Within r²SCAN+U+rVV10, CuGeO3 (P21/m, no. 11) is found to have an energy gain of the FM state over the most stable alternative spin configuration of -13.4 meV per magnetic atom.